Calculated properties

When the layered Ruddlesden-Popper perovskite Sr₃Ti₂O₇ ((001) film at -1% biaxial strain, space group I4/mmm, the ideal Ruddlesden-Popper cell's axes a ≤ b) is calculated with DFT-LDA (remark: the same calculation in r2SCAN+rVV10 missed its lab check; its symmetry isn't settled; r2SCAN+rVV10 missed a lab check of how strain shifts anatase's soft mode), the polar soft-mode frequency ωSM along a is 149 1/cm, the soft-mode frequency along the b axis is 149 1/cm, the soft phonon frequency for polarization along c is 198 1/cm, the soft-mode share of the a-axis lattice permittivity is 0.32, the fraction of the b-axis ionic permittivity due to the soft mode is 0.32 and the ratio of the soft-mode dielectric strength to the ionic permittivity along c is 0.37.

When a substitutional Mn impurity (Mn_Si) in diamond cubic elemental silicon in Fd3̄m (charge +1, spin 1, about Td symmetry, nucleus: Mn with 4 Si at 2.48 to 2.49 Å, part of the defect and with the most spin) is calculated with PBEsol on HSE06 geometries (remark: may be spin-contaminated), the Voronoi spin population of the atom is 3.234 electrons.

When gaseous HfCp2H (name: bis(cyclopentadienyl)hydridohafnium) is calculated with ωB97M-V//ωB97X-D3(BJ) (remark: a ground state's spin is unsure; more diffuse functions might bind the anion more), the Hf 5d character of the excess-electron orbital in the relaxed anion is 62 %, the C 2p character of the excess-electron orbital in the relaxed anion is 32 %, the residual weight of the relaxed anion's extra-electron orbital after projecting out the occupied free-atom shells is 6 % and the rms radius of the anion orbital holding the extra electron after geometry relaxation is 2.2 Å.

We ran DFT (r2SCAN) on carbon (C) in Fd3̄m (in tension along [100], other stresses relaxed) and found that its deformation energy ΔE at 15% strain in tension is 384.0 meV per atom, its deformation energy ΔE at 17.5% strain in tension is 511.1 meV per atom, its deformation energy ΔE at 20% strain in tension is 652.2 meV per atom, its deformation energy ΔE at 22.5% strain in tension is 806.0 meV per atom, its deformation energy ΔE at 25% strain in tension is 970.7 meV per atom and its deformation energy ΔE at 27.5% strain in tension is 1144.9 meV per atom.

When a pair of neutral Se and Ta atoms in vacuum (lowest electronic state found, head-on collision, by centre-of-mass energy) is calculated with scalar-relativistic LDA (remark: not checked against measurements; lacks spin-orbit coupling, which matters here), the minimum approach distance at an energy of 1 eV is 1.714 Å, the minimum approach distance at an energy of 3 eV is 1.672 Å, the minimum approach distance at an energy of 10 eV is 1.565 Å, the minimum approach distance at an energy of 30 eV is 1.393 Å, the minimum approach distance at an energy of 100 eV is 1.139 Å and the minimum approach distance at an energy of 300 eV is 0.902 Å.

When gaseous NClBr⁺ (singlet, cation of: bromochloronitrogen) is calculated with ωB97X-D3(BJ), the energy of zero-point vibrations is 0.123 eV.

We ran r2SCAN+rVV10//PBE0-D3(BJ) on the gas-phase reaction CH3C(CH3)NCCH → CH3CNCCH + CH3 (remark: not checked against measurements) and found that its ΔHr(T = 298 K) is 362.6 kJ/mol.

When Y2Ir3Ge5 in Ibam (r2SCAN structure, axes c < a < b) is calculated with PBEsol + Boltzmann transport with a constant mean free path (remark: the same calculation in r2SCAN missed its lab check), the ordinary RH at 295 K (H ∥ a, low-field limit, negative if electron-like) is 3.14 ×10⁻¹⁰ m³/C, the ordinary Hall coefficient R0 at 295 K in a weak field parallel to b (negative for electron-like carriers) is -0.202 ×10⁻¹⁰ m³/C, the ordinary weak-field Hall coefficient at 295 K with the field along the c axis (negative for electron-like carriers) is 8.42 ×10⁻¹⁰ m³/C and the direction-averaged ordinary low-field Hall coefficient RH at 295 K (negative for electrons) is 3.79 ×10⁻¹⁰ m³/C.

When HfCl(NH₂)₂⁺ → Hf(NH₂)₂⁺ + Cl (gas phase) is calculated with ωB97M-V//ωB97X-D3(BJ) (remark: not checked against measurements), the dissociation energy at 0 K is 5.10 eV.

When the reaction Ru(PhEt)(chd)* → Ru(PhEt)* + chd* on Ru(10-15) (PhEt: ethylbenzene, chd: 1,3-cyclohexadiene) is calculated with harmonic transition-state theory on rev-vdW-DF2 (remark: this method missed its lab check on barriers; a bond is so stretched that an adsorbate may be little more than its pieces), the log10 of the rate constant of the forward reaction in s⁻¹ at 200 °C is 7.8, the log10 of the rate constant of the forward reaction in s⁻¹ at 300 °C is 8.8 and the log10 of the rate constant of the forward reaction in s⁻¹ at 400 °C is 9.5.

When the reaction O-H* + MoOCl4 → O-MoOCl3* + HCl (first ligand exchange) on hydroxylated α-Al2O3(0001), with 15.3 bridging OH per nm² (1.37 nm² cell) is calculated with RPBE//r2SCAN+rVV10 (remark: r2SCAN+rVV10 missed its lab check on barriers; a lower path may exist), the activation barrier from an intermediate is 0.30 eV, the ΔETS with reactants at infinite separation as reference is 1.02 eV, the reverse activation barrier with an intermediate as starting state is 0.69 eV and the ΔE‡_overall, largest rise from any state to a subsequent one, desorption step included is 1.02 eV.

We ran optB88-vdW//rev-vdW-DF2 on H₂O* → OH* + H* on Mo(110) precovered with 10.7 F/nm² (1.12 nm² cell) (remark: not checked against measurements; the layer has a lower arrangement that the search missed) and found that its reaction energy at infinite separation of the adsorbed species is -0.90 eV.

We ran HSE06 on r2SCAN geometries on slip by 1/3[-1-123] on (11-22) in aluminium nitride (AlN) in P6₃mc (between atomic planes 1.01 Å apart) (remark: not checked against measurements) and found that its γus (normal relaxation only) is 3964 mJ/m².

We ran CCSD(T)//ωB97X-D3(BJ) on the gas-phase dissociative electron attachment e⁻ + BCl(OEt) → B(OEt) + Cl⁻ (remark: not checked against measurements) and found that its 0 K thermochemical limit for the reaction is -0.48 eV.

When the triple Shockley stacking fault (9,3) on (0001) in carborundum (SiC) in P6₃mc (6H polytype, Zhdanov numbers counted towards the Si face) is calculated with PBEsol on r2SCAN geometries, the fault-induced potential step ΔV (electron potential energy), crossing towards the cation face is -0.231 eV.

We ran r2SCAN+rVV10 on one CO2 molecule in amorphous SiO2 with one OH group to six Si (modelled as Si36O75H6) (at one cell's lowest site, centred 2.77 Å from the nearest atom of the undisturbed glass, closest contact O to H 2.69 Å, at rest) (remark: the glass is a bond-switching model) and found that its overall charge on the molecule by Bader partitioning is -0.03 e, its maximum intramolecular bond distance is 1.170 Å, its largest atomic displacement u_max (glass atoms only) is 0.13 Å and its ΔE_strain of the amorphous host is 0.04 eV.

When Ir6 cluster adsorbed on clean MgO(100) (unreacted with the surface) is calculated with HSE06+D3(BJ)//r2SCAN+rVV10 (remark: the same calculation in r2SCAN+rVV10 missed its lab check; the program warned about an electronic state), the energy of the heaped or upright form less the flat-lying form is -2.20 eV.

We ran transition-state theory on PBE0-D3(BJ) on the gas-phase reaction RhCp(CO)2 + NH3 → Rh(NH2)(CO)2 + CpH (remark: not checked against measurements; the saddle lies below the separated products; the barrier from the reactants' complex may be much higher) and found that its log10 of the pseudo-first-order rate constant in s⁻¹ at 100 Pa of co-reactant and 200 °C is -11.5, its log10 of the pseudo-first-order rate constant in s⁻¹ at 100 Pa of co-reactant and 300 °C is -8.8 and its log10 of the pseudo-first-order rate constant in s⁻¹ at 100 Pa of co-reactant and 400 °C is -7.1.

We ran r2SCAN-D4//ωB97X-D3(BJ) on dissociative electron ionisation of an isolated PClBr₂ molecule into PBr₂⁺, atomic chlorine and 2 outgoing electrons (remark: not checked against measurements) and found that its 0 K thermochemical limit for the reaction is 11.64 eV.

When the reaction Ir(CH2CHCHCH2)(Cp)* → Ir(CH2CHCHCH2)* + (Cp)* on Ir(111) is calculated with rev-vdW-DF2 (remark: the saddle is mainly another motion than the bond's breaking), the length of the breaking Ir-C bond in the transition state is 2.28 Å, the magnitude of the imaginary vibrational wavenumber at the saddle point, slab kept rigid is 31 1/cm, the net charge on the adsorbate at the saddle point (Bader partitioning) is 0.20 e and the ZPE(TS) − ZPE(reactant state) is -0.07 eV.

We ran LDA on r2SCAN+rVV10 geometries on a free-standing (100) film of 6 cation layers cut from rutile (P42/mnm) TiO2 (2×2 cell, with 3 × (O replaced by 2 F) on each face per 54 Å² cell) (remark: not checked against measurements; these methods wrongly put other TiO2 phases below rutile) and found that its energy relative to the bulk rutile (P42/mnm) phase and free HF and H2O at 0 K is -96.1 meV per cation.

When gaseous C2HF3 (name: trifluoroethylene) is calculated with ωB97M-V//ωB97X-D3(BJ), the VIE is 10.34 eV and the adiabatic ionization potential is 9.82 eV.

When Si–Ge bond oxidation in Si(GeH₃)₃-GeH₃ (SiGe cluster model) by aqueous H₂O₂ (3 further explicit waters, etchant at 1 mol/L, multistep oxidation) is calculated with ωB97M-V/SMD//B3LYP-D4 (remark: this method missed its lab check; ωB97M-V's barriers for Ge and SiGe are far above those from measured etch rates), the gas-phase electronic term ΔE‡_gas of the Gibbs energy of activation at 25 °C is 59.5 kJ/mol, the ΔΔG‡_solv (continuum model, 25 °C) is 24.9 kJ/mol, the ΔZPE‡ at 25 °C is -4.3 kJ/mol, the thermal enthalpy correction to ΔG‡ (excluding ZPE) at 25 °C is 0.4 kJ/mol and the entropic component of the activation free energy (−TΔS, 25 °C) is 54.7 kJ/mol.

When an O atom (bonded to 1 Ga and 3 Zn; 2.78 Å from the defect) at an O vacancy holding one H (charge -1; as H on metal; the missing O was bonded to 3 In and 1 Ga; nearest metals Ga at 1.5 Å, Zn at 1.9 Å, Ga at 2.2 Å, Zn at 3.2 Å and Ga at 3.3 Å) in amorphous InGaZnO₄ is calculated with DFT (r2SCAN) (remark: such values missed their lab check; a learned potential made the glass; metals trap two of the electrons, and in HSE06 such forms are almost never as stable as charge +1), the ¹⁷O quadrupolar coupling constant C_Q is -3.33 MHz and the asymmetry ηQ of the quadrupole coupling tensor is 0.70.

We ran optB88-vdW//rev-vdW-DF2 on the splitting of adsorbed CO into adsorbed carbon and oxygen atoms on the (211) surface of rhodium already carrying 7.5 oxygen atoms per square nanometer (1.07 nm² cell) (remark: the same calculation in rev-vdW-DF2 missed its lab check on clean surfaces' barriers; the layer rearranges into a higher form than its reference, and a lower one may exist; the barrier may be too low, as DFT didn't follow the whole path) and found that its activation energy (Ea) relative to the adsorbed reactant state is 2.91 eV, its activation energy of the reverse reaction from the separately adsorbed products is 1.32 eV, its transition-state energy relative to the gas-phase reactant is 1.31 eV and its change in transition-state energy from the clean surface, with both energies relative to the gas is 1.64 eV.

When the perfect screw dislocation in gallium(III) antimonide (GaSb) in F4̄3m (Burgers vector 1/2⟨110⟩, line along ⟨110⟩, core structure: shuffle set, in the middle of a six-membered ring, dipole array with cores 21 Å apart) is calculated with HSE06 on r2SCAN geometries (remark: the same calculation in r2SCAN missed its lab check; the lowest core is split in two, so its energy depends on the cell), the dislocation core energy difference from the r2SCAN lowest-energy core reconstruction is 0.111 eV/Å.

When the gas-phase protolysis Pt(MeCp)(CH3)3 + H2O2 → Pt(MeCp)(CH3)2(OOH) + CH4 is calculated with r2SCAN-D4//ωB97X-D3(BJ) (remark: the same calculation in ωB97M-V missed its lab check on activation energies), the Δ‡H at 298 K (singlet PES, referenced to separated reactants) is 120.4 kJ/mol.

When ZrO₂:Y,W (12.5 and 6.25 cat%, respectively) in the monoclinic P21/c phase (stress-free, one quasi-random Zr26Y4W2O64 cell) is calculated with r2SCAN+rVV10 (remark: not checked against measurements), the mean electronic dielectric constant is 4.92.

We ran r2SCAN+rVV10 on one NH3 molecule in amorphous SiBCN with 8 at.% H (Si₂₈B₂₄N₅₄C₈H₁₀ model) (at one cell's bottleneck, in a ring of 6 Si, 3 B, 2 C and 7 N atoms, centred 1.44 Å from the nearest atom of the undisturbed glass, closest contact N to H 1.99 Å, at the transition state) (remark: the glass is a bond-switching model; for the intact gas, which may also react with the glass) and found that its 7th highest guest harmonic frequency in the frozen-host approximation is 650 1/cm, its 8th highest guest harmonic frequency in the frozen-host approximation is 460 1/cm, its 9th highest guest harmonic frequency in the frozen-host approximation is 390 1/cm, its 10th highest guest harmonic frequency in the frozen-host approximation is 280 1/cm and its 11th highest guest harmonic frequency in the frozen-host approximation is 200 1/cm.

When AlH₃(N(CH₃)₃) on the Al/Ni-terminated NiAl(110) surface is calculated with detailed balance with unit sticking on r2SCAN+rVV10//rev-vdW-DF2 (remark: the same calculation in rev-vdW-DF2 missed its lab check on binding energies), the common logarithm of the desorption rate coefficient k_des in s⁻¹ at 200 °C is -7.1, the common logarithm of the desorption rate coefficient k_des in s⁻¹ at 300 °C is -2.9 and the common logarithm of the desorption rate coefficient k_des in s⁻¹ at 400 °C is 0.0.

When solid Zr(C8H9)(C7H7) (C8H9 has SMILES C=CCc1ccc[cH-]1, C7H7 has SMILES C1=CC=C[CH-]C=C1) (molecular crystal, space group P21/c, 4 formula units per primitive cell, an ordered model of a disordered crystal) is calculated with r2SCAN-D4//rev-vdW-DF2 (remark: the same calculation in rev-vdW-DF2 missed its lab check on differences between like compounds), the electronic energy change on sublimation (no vibrational terms) is 99.6 kJ/mol, the sublimation enthalpy at 298 K, estimated as the static lattice energy magnitude minus 2RT is 94.6 kJ/mol and the static sublimation energy (D4 dispersion term only) is 60.7 kJ/mol.

When the etch step *NbF3 + *F → NbF4(g) (the Nb is an adatom, and takes F from the terrace) on Nb(110) with 0.8 F per nm² on its terrace (1.23 nm² cell) is calculated with transition-state theory on rev-vdW-DF2//r2SCAN+rVV10 (remark: not checked against measurements; a higher saddle may lie on the way; the products lie above the transition state), the log10(k [s⁻¹]) of the activated step at 25 °C is 4.4, the log10(k [s⁻¹]) of the activated step at 250 °C is 8.4 and the log10(k [s⁻¹]) of the activated step at 600 °C is 10.5.